{"formula": "K + Pt system (two neutral atoms in free space)", "case": "lowest electronic state found, head-on collision, by centre-of-mass energy", "xc": "scalar-relativistic LDA", "remark": "not checked against measurements", "classical turning point at 300 eV [Å]": 0.848, "classical turning point at 1000 eV [Å]": 0.620, "classical turning point at 3000 eV [Å]": 0.4383}
{"formula": "N + Xe system (two neutral atoms in free space)", "case": "lowest electronic state found, head-on collision, by centre-of-mass energy", "xc": "scalar-relativistic PBE0", "remark": "not checked against measurements", "classical turning point at 1 eV [Å]": 2.309, "classical turning point at 3 eV [Å]": 1.737, "classical turning point at 10 eV [Å]": 1.427, "classical turning point at 30 eV [Å]": 1.192, "classical turning point at 100 eV [Å]": 0.933, "classical turning point at 300 eV [Å]": 0.682}
{"formula": "O + Sn system (two neutral atoms in free space)", "case": "lowest electronic state found, head-on collision, by centre-of-mass energy", "xc": "scalar-relativistic Hartree-Fock", "remark": "not checked against measurements", "classical turning point at 1000 eV [Å]": 0.468, "classical turning point at 3000 eV [Å]": 0.3017}
{"formula": "Ca + Bi system (two neutral atoms in free space)", "case": "lowest electronic state found, head-on collision, by centre-of-mass energy", "xc": "scalar-relativistic PBE0", "remark": "not checked against measurements; lacks spin-orbit coupling, which matters here", "classical turning point at 1 eV [Å]": 2.283, "classical turning point at 3 eV [Å]": 2.099, "classical turning point at 10 eV [Å]": 1.810, "classical turning point at 30 eV [Å]": 1.514, "classical turning point at 100 eV [Å]": 1.187}
{"formula": "Ru + Lu system (two neutral atoms in free space)", "case": "lowest electronic state found, head-on collision, by centre-of-mass energy", "xc": "scalar-relativistic Hartree-Fock", "remark": "not checked against measurements", "classical turning point at 3 eV [Å]": 1.873, "classical turning point at 10 eV [Å]": 1.616, "classical turning point at 30 eV [Å]": 1.394, "classical turning point at 100 eV [Å]": 1.149, "classical turning point at 300 eV [Å]": 0.931, "classical turning point at 1000 eV [Å]": 0.706}
{"formula": "Sc + Ni system (two neutral atoms in free space)", "case": "lowest electronic state found, head-on collision, by centre-of-mass energy", "xc": "scalar-relativistic ωB97M-V", "remark": "not checked against measurements", "classical turning point at 1000 eV [Å]": 0.510, "classical turning point at 3000 eV [Å]": 0.3443}
{"formula": "Sc + Kr system (two neutral atoms in free space)", "case": "lowest electronic state found, head-on collision, by centre-of-mass energy", "xc": "scalar-relativistic MP2", "remark": "not checked against measurements", "classical turning point at 1000 eV [Å]": 0.549}
{"formula": "an isolated pair of neutral Y and Pd atoms", "case": "lowest electronic state found, head-on collision, by centre-of-mass energy", "xc": "scalar-relativistic PBE0", "remark": "not checked against measurements", "classical turning point at 1 eV [Å]": 1.789, "classical turning point at 3 eV [Å]": 1.715, "classical turning point at 10 eV [Å]": 1.567, "classical turning point at 30 eV [Å]": 1.375, "classical turning point at 100 eV [Å]": 1.131, "classical turning point at 300 eV [Å]": 0.910}
{"formula": "an isolated pair of neutral In and Xe atoms", "case": "lowest electronic state found, head-on collision, by centre-of-mass energy", "xc": "scalar-relativistic ωB97M-V", "remark": "not checked against measurements", "classical turning point at 1 eV [Å]": 2.649, "classical turning point at 3 eV [Å]": 2.319, "classical turning point at 10 eV [Å]": 1.948, "classical turning point at 30 eV [Å]": 1.615, "classical turning point at 100 eV [Å]": 1.274, "classical turning point at 300 eV [Å]": 1.008}
{"formula": "Se + Lu system (two neutral atoms in free space)", "case": "lowest electronic state found, head-on collision, by centre-of-mass energy", "xc": "scalar-relativistic r2SCAN", "remark": "not checked against measurements", "classical turning point at 1000 eV [Å]": 0.669, "classical turning point at 3000 eV [Å]": 0.4923}
{"formula": "C + Rb system (two neutral atoms in free space)", "case": "lowest electronic state found, head-on collision, by centre-of-mass energy", "xc": "scalar-relativistic Hartree-Fock", "remark": "not checked against measurements", "classical turning point at 1 eV [Å]": 1.971, "classical turning point at 3 eV [Å]": 1.796, "classical turning point at 10 eV [Å]": 1.400, "classical turning point at 30 eV [Å]": 1.107, "classical turning point at 100 eV [Å]": 0.840, "classical turning point at 300 eV [Å]": 0.601}
{"formula": "Co + Pb system (two neutral atoms in free space)", "case": "lowest electronic state found, head-on collision, by centre-of-mass energy", "xc": "scalar-relativistic r2SCAN", "remark": "not checked against measurements", "classical turning point at 300 eV [Å]": 0.898, "classical turning point at 1000 eV [Å]": 0.664, "classical turning point at 3000 eV [Å]": 0.4863}
{"formula": "Sr + Pt system (two neutral atoms in free space)", "case": "lowest electronic state found, head-on collision, by centre-of-mass energy", "xc": "scalar-relativistic ωB97M-V", "remark": "not checked against measurements", "classical turning point at 300 eV [Å]": 0.953, "classical turning point at 1000 eV [Å]": 0.712, "classical turning point at 3000 eV [Å]": 0.521}
{"formula": "Ni + Rb system (two neutral atoms in free space)", "case": "lowest electronic state found, head-on collision, by centre-of-mass energy", "xc": "scalar-relativistic CCSD(T)", "remark": "not checked against measurements", "classical turning point at 10 eV [Å]": 1.484, "classical turning point at 30 eV [Å]": 1.262, "classical turning point at 100 eV [Å]": 1.010, "classical turning point at 300 eV [Å]": 0.801, "classical turning point at 1000 eV [Å]": 0.588, "classical turning point at 3000 eV [Å]": 0.4083}
{"formula": "Rb + Xe system (two neutral atoms in free space)", "case": "lowest electronic state found, head-on collision, by centre-of-mass energy", "xc": "scalar-relativistic PBE0", "remark": "not checked against measurements", "classical turning point at 1000 eV [Å]": 0.701, "classical turning point at 3000 eV [Å]": 0.4919}
{"formula": "Se + Sn system (two neutral atoms in free space)", "case": "lowest electronic state found, head-on collision, by centre-of-mass energy", "xc": "scalar-relativistic LDA", "remark": "not checked against measurements", "classical turning point at 1 eV [Å]": 1.763, "classical turning point at 3 eV [Å]": 1.713, "classical turning point at 10 eV [Å]": 1.590, "classical turning point at 30 eV [Å]": 1.399, "classical turning point at 100 eV [Å]": 1.137, "classical turning point at 300 eV [Å]": 0.904}